Formula; Space group; Case; Method; Remark; Result
ScZnRbBr6; P312, no. 149; -; DFT-HSE06; doubtful; orientationally averaged effective hole mass (harmonic average) 2.025 m₀
CdPb2I6; P-31m, no. 162; biaxially strained by -2.25% in the (0001) plane, cell otherwise fixed; r²SCAN+D3(BJ); -; wavenumber of the lowest-lying optical phonon at the Brillouin zone centre (negative if imaginary) 19.28 cm⁻¹